Calculated properties

According to harmonic transition-state theory on optB88-vdW//rev-vdW-DF2, Ru(cyclo-CH2CHCHCHCHCH)* → Ru* + cyclo-CH2CHCHCHCHCH* on Ru(10-11) (remark: the same calculation in rev-vdW-DF2 missed its lab check on barriers; an adsorbate's ring lies on the surface, and has nearly left its metal; the barrier may be too low, as DFT didn't follow the whole path) has a log10 of the forward rate constant in s⁻¹ (200 °C) of 6.7, a log10 of the forward rate constant in s⁻¹ (300 °C) of 7.8 and a log10 of the forward rate constant in s⁻¹ (400 °C) of 8.6. According to hybrid DFT (HSE06), La on Zr's site in monoclinic ZrO2 (P21/c) (charge +2, spin 3/2, about C1 symmetry, nucleus: Zr with 7 O at 2.03 to 2.33 Å, 9.43 Å from the atom with the most spin) (remark: a lower, rearranged state exists; the isotropic part lacks core polarization) has an axial ⁹¹Zr hyperfine coupling b (A∥ = a + 2b) of -1.41 MHz. According to DD-RSH-CAM, a Se-for-O substitution in α-quartz germanium dioxide (P3_121, No. 152) (remark: this charge state isn't settled) has a distance from the Se atom to its nearest neighbour, Ge (charge +1) of 2.34 Å, a displacement of the Se atom from the lattice site (charge +1) of 0.70 Å, a distance from the Se atom to its nearest neighbour, Ge (charge 0) of 2.24 Å and a displacement of the Se atom from the lattice site (charge 0) of 0.73 Å. According to DD-r2SCAN, a P–S defect pair (P_Si–S_O) in alpha-quartz silica (P3_221, No. 154) (in its lowest form at each charge) (remark: the pair may not be bound; not checked against measurements) has a transition level above valence band (+2/+1) of 1.67 eV, a pressure coefficient of the transition level's height above the valence band (+2/+1) of 58 meV/GPa and a pressure coefficient of the transition level's depth below the conduction band (+2/+1) of 71 meV/GPa. At the DFT (PBEsol) level, Zn/Sn co-substituted wurtzite GaN with cation-site fractions of 8.33% Zn and 8.33% Sn (stress-free, one quasi-random Ga40Zn4Sn4N48 cell, uniform polarization reversal through the layered hexagonal structure) (remark: not checked against measurements) shows a switching barrier of 405.1 meV per formula unit, an energy of the reversed state relative to the start, with the dopants left in place of 1.3 meV per formula unit and a spontaneous polarization (half the charge switched along c) of 130.4 μC/cm². According to ωB97M-V/SMD//B3LYP-D4 with 12 explicit outer waters and a learned potential's vibrations, the aqueous conversion of [Mn(C2H6O7P2)(H2O)4]⁺ (octahedral, quintet, ligand bound by 2 phosphoryl O, protonated at alcohol O and phosphoryl O ×2) to [Mn(C2H7O7P2)(OH)(H2O)3]⁺ (octahedral, quintet, ligand bound by 2 phosphoryl O, protonated at alcohol O and phosphoryl O ×3) (balanced by liquid water; ligand, in any protonation state: 1-hydroxyethane-1,1-diphosphonate) (remark: not checked against measurements; unsure by about 10 kJ/mol) has a standard Gibbs energy change at 25 °C of 42.0 kJ/mol. According to hybrid DFT (HSE06), interstitial O near the interface of HfSiO4 on Si(001) (0.5 Å into the Si from interface 2, the lower (001) face of Si against HfSiO4, bonded to 3 Si at charge +2, bonded to 2 Si at charge -2) (remark: one site in one model; one charge is only metastable; not converged with the cell's size; its depth differs with its charge; this method missed its lab check) has a transition level above valence band of amorphous HfSiO4 (+1/0) of 0.87 eV and a transition level below conduction band of amorphous HfSiO4 (+1/0) of 5.03 eV. At the ωB97M-V//ωB97X-D3(BJ) level, the gas-phase abstraction MoHCp(CO)3 + O → MoCp(CO)3 + OH (remark: this method missed its lab check on transition metals' reaction enthalpies) shows a reaction enthalpy at 298 K of -145.7 kJ/mol, a Gibbs energy of reaction at 100 °C and 1 bar of -159.6 kJ/mol, a Gibbs energy of reaction at 200 °C and 1 bar of -163.1 kJ/mol, a Gibbs energy of reaction at 300 °C and 1 bar of -166.5 kJ/mol and a Gibbs energy of reaction at 400 °C and 1 bar of -169.7 kJ/mol. At the HSE06-D3(BJ)//r2SCAN+rVV10 with a CCSD(T) cluster correction level, the reaction CH4(g) + H* → CH3* + H2(g) (exchange with a surface group; the two bonds swap partners) at a surface C atom on H-terminated 4H-SiC(000-1) (0.98 nm² cell) (remark: not checked against measurements) shows an adsorption energy before reaction (negative if bound) of -0.13 eV, a reaction energy (from the separated reactants to the separated products) of 0.77 eV, a reaction energy (from the separated reactants to the adsorbed products, before desorption) of 0.72 eV and a desorption energy of the gaseous product of 0.05 eV. At the r2SCAN+rVV10 level, a C atom (in C12H29N3Ta; bonded to N and 3 C) of the adsorbed product of the step O-H* + Ta(NtBu)(NEt2)3 → O-Ta(NtBu)(NEt2)2* + HNEt2 on hydroxylated hexagonal La2O3(0001), with 10.0 OH per nm² (coverage 0.83 per nm²) (remark: one of several forms of this termination; the surface is metastable, as it has a lower form; the product may have lower forms) shows a bond length C-N of 1.43 Å, a bond length C-C of 1.54 Å and a height above the adsorbate-free surface's top heavy atom of 3.2 Å. According to r2SCAN+rVV10, a 6-atom Pd cluster on bare CoSi2(111), ending in a Si-Co-Si trilayer (remark: this method missed its lab check; reactions weren't searched for, so a lower one may exist) has an energy of a form that breaks surface bonds, relative to the lowest intact form of 0.00 eV. At the HSE06 (partly with r2SCAN force constants) + T-matrix and Boltzmann transport level, Na in an interstitial position in B4 zinc oxide (charge +1, no free-carrier scattering, 1e20 defects/cm³, averaged over directions) (remark: the same calculation in r2SCAN missed its lab check on dopants that give free carriers; the defect's scattering is probably a little low) shows a lattice thermal conductivity at 300 K (with only the defect's force-constant change, as if it had no mass) of 39.5 W/(m K). According to DFT (r2SCAN), an H on metal at an O vacancy holding one H (charge -1; with two electrons trapped on metals) in amorphous In-Ga-Zn oxide (In:Ga:Zn = 2:1:2) (remark: such values missed their lab check, which had only other elements; a learned potential made the glass; most sites may ionize in a larger cell; some sites aren't minima in HSE06; some sites include a lasting rearrangement of the glass; most sites are probably less stable than at charge +1) has a size of the quadrupole coupling C_Q of ²H (mean over the 5 sites where it's bonded to 2 In and 1 Zn) of 0.046 MHz and a size of the quadrupole coupling C_Q of ²H (mean over the 3 sites where it's bonded to 2 Zn) of 0.063 MHz. At the ωB97M-V//ωB97X-D3(BJ) level, gaseous GeCl2(NEt2) (name: dichloro(diethylamido)germanium) (remark: spin-contaminated) shows a N 2p share of the orbital emptied by vertical ionization of 51 %, a Cl 3p share of the orbital emptied by vertical ionization of 12 %, a Ge 4s share of the orbital emptied by vertical ionization of 12 %, a Ge 4p share of the orbital emptied by vertical ionization of 10 %, a C 2p share of the orbital emptied by vertical ionization of 8 % and a H 1s share of the orbital emptied by vertical ionization of 5 %. According to a collision-limit estimate on ωB97M(2)//PBE0-D3(BJ), the gas-phase reaction ZrCpBr3 → ZrCpBr2 + Br (remark: not checked against measurements) has a log10 of an upper bound on the high-pressure rate constant in s⁻¹ (200 °C) of -26.4, a log10 of an upper bound on the high-pressure rate constant in s⁻¹ (300 °C) of -18.9 and a log10 of an upper bound on the high-pressure rate constant in s⁻¹ (400 °C) of -13.6. At the DFT (r2SCAN) level, a Ga atom (bonded to 4 O; to 5 O without the defect; 3.85 Å from the defect) at interstitial H (charge -1; as H on metal; nearest metals Ga at 1.6 Å, In at 2.3 Å, Zn at 2.7 Å, In at 2.8 Å and In at 3.3 Å) in amorphous 3:2:1 indium-gallium-zinc oxide (remark: such values missed their lab check; a learned potential made the glass; usually not the lowest form at this charge) shows a quadrupole coupling C_Q of ⁷¹Ga of 15.8 MHz and a field-gradient asymmetry η of 0.58.